Compound & Method & Remark & Result \\
\hline
Fm-3m CoSi2(111) on Cmcm InVO4(010) & r²SCAN+rVV10 with HSE06 band edges & this method failed a lab check: a barrier's change between two metals on one substrate & Schottky barrier Φ$_{n}$ 1.90 eV; Schottky barrier Φ$_{p}$ 2.75 eV \\
Fm-3m PaAs(100)/Fm-3m LaP(100) contact & r²SCAN+rVV10 with HSE06 band edges & this method failed a lab check: a barrier's change between two metals on one substrate & Schottky barrier Φ$_{n}$ -0.41 eV; Schottky barrier Φ$_{p}$ 0.48 eV \\
ErPt2 on Si(110) & r²SCAN with HSE06 band edges & this method failed its lab check; 4f levels left out & Schottky barrier Φ$_{n}$ 0.59 eV; Schottky barrier Φ$_{p}$ 0.53 eV \\
1L SnSe contacted by In(101) & r²SCAN+rVV10 with HSE06 band edges & this method failed a lab check: a barrier's change between two contacts, against spectra & Schottky barrier Φ$_{n}$ 0.581 eV; Schottky barrier Φ$_{p}$ 0.964 eV \\
P63/mmc La(0001) on C2/c Ba2ZnO3(001) & r²SCAN+rVV10 with HSE06 band edges & this method failed a lab check: a barrier's change between two metals on one substrate & Schottky barrier Φ$_{n}$ 0.17 eV; Schottky barrier Φ$_{p}$ 4.30 eV \\
Im-3m W(110)/R-3m RbTmO$_{2}$(0001) contact & r²SCAN+rVV10 with HSE06 band edges & this method failed a lab check: a barrier's change between two metals on one substrate; 4f levels left out & Schottky barrier Φ$_{n}$ 4.38 eV; Schottky barrier Φ$_{p}$ 0.74 eV \\
Fm-3m Cu(111)/Pbcm CaNb$_{2}$O$_{4}$(011) contact & r²SCAN+rVV10 with HSE06 band edges & this method failed a lab check: a barrier's change between two metals on one substrate & Schottky barrier Φ$_{n}$ 1.75 eV; Schottky barrier Φ$_{p}$ 0.34 eV \\
Pm-3m TmMg(100) on P4/nmm SrHCl(001) & r²SCAN+rVV10 with HSE06 band edges & this method failed a lab check: a barrier's change between two metals on one substrate; 4f levels left out & Schottky barrier Φ$_{n}$ 0.66 eV; Schottky barrier Φ$_{p}$ 4.39 eV \\
ZrNi$_{2}$Ga/ZnO(000-1) & r²SCAN with HSE06 band edges & this method failed its lab check & Schottky barrier Φ$_{n}$ -0.12 eV; Schottky barrier Φ$_{p}$ 2.62 eV \\
Cmcm ZrSi2(021) on R-3m RbTbSe2(10-14) & r²SCAN+rVV10 with HSE06 band edges & this method failed a lab check: a barrier's change between two metals on one substrate; 4f levels left out & Schottky barrier Φ$_{n}$ 1.40 eV; Schottky barrier Φ$_{p}$ 1.14 eV \\
Sc$_{5}$Si$_{3}$/Si(111), with interfacial W & r²SCAN with HSE06 band edges & this method failed its lab check & Schottky barrier Φ$_{n}$ 0.30 eV; Schottky barrier Φ$_{p}$ 0.82 eV \\
AuIn$_{2}$/InAlAs$_{2}$(001) & r²SCAN with HSE06 band edges & this method failed its lab check & Schottky barrier Φ$_{n}$ 0.70 eV; Schottky barrier Φ$_{p}$ 0.66 eV \\
amorphous Sc1O0.91N0.39 on monolayer WSe2 & r²SCAN with hybrid band edges & a learned potential made the glass; this method failed its lab check & conduction band offset (Sc$_{1}$O$_{0.91}$N$_{0.39}$ relative to WSe$_{2}$) 1.882 eV; valence band offset (WSe$_{2}$ relative to Sc$_{1}$O$_{0.91}$N$_{0.39}$) 0.324 eV \\
Ag$_{3}$Sn/InAlAs$_{2}$(110) & r²SCAN with HSE06 band edges & this method failed its lab check & Schottky barrier Φ$_{n}$ 0.71 eV; Schottky barrier Φ$_{p}$ 0.65 eV \\
NiSi on Si(110), with segregated H & r²SCAN with HSE06 band edges & this method failed its lab check & Schottky barrier Φ$_{n}$ 0.53 eV; Schottky barrier Φ$_{p}$ 0.59 eV \\
amorphous P$_{0.8}$B$_{0.2}$O$_{1.67}$N$_{0.42}$/4H-SiC insulator-semiconductor interface & r²SCAN with hybrid band edges & a learned potential made the glass; this method failed a lab check: barrier for electrons & conduction band offset (P$_{0.8}$B$_{0.2}$O$_{1.67}$N$_{0.42}$ relative to 4H-SiC) 3.98 eV \\